Hf$_{4}$RhCu in Cmmm
functional: PET-MAD-S 1.6 (machine-learned potential)
polycrystalline shear modulus in the Voigt-Reuss-Hill approximation: 55.66 GPa
VRH-averaged elastic modulus E: 145.4 GPa
isotropic Poisson ratio (VRH): 0.306
polycrystalline longitudinal elastic wave velocity v$_{l}$: 3.890 km s⁻¹
transverse wave speed c$_{T}$ in a polycrystalline solid: 2.057 km s⁻¹
θ$_{D}$ from the mean sound velocity: 258.7 K

ordered SrTe$_{0.25}$Se$_{0.75}$ in I4/mmm
functional: PET-MAD-S 1.6+D3(BJ) (machine-learned potential)
polycrystalline shear modulus in the Voigt-Reuss-Hill approximation: 28.65 GPa
VRH-averaged elastic modulus E: 70.40 GPa
max. Γ phonon freq. (computed cell): 171.8 cm^-1
energy relative to the P4/mmm ordering: 1.086 meV per atom
isotropic Poisson ratio (VRH): 0.228
polycrystalline longitudinal elastic wave velocity v$_{l}$: 4.181 km s⁻¹

Rb$_{2}$PdSSe in Cm
functional: PET-MAD-S 1.6 (machine-learned potential)
polycrystalline shear modulus in the Voigt-Reuss-Hill approximation: 16.92 GPa
VRH-averaged elastic modulus E: 43.38 GPa
max. Γ phonon freq. (computed cell): 301.7 cm^-1
energy relative to the Imm2 ordering: -0.125 meV per atom
isotropic Poisson ratio (VRH): 0.282
polycrystalline longitudinal elastic wave velocity v$_{l}$: 3.469 km s⁻¹

Li2CaMgI6 in R3
functional: r²SCAN
polycrystalline shear modulus in the Voigt-Reuss-Hill approximation: 10.91 GPa
VRH-averaged elastic modulus E: 28.01 GPa
c$_{11}$: 34.99 GPa
c$_{12}$: 13.73 GPa
c$_{13}$: 14.60 GPa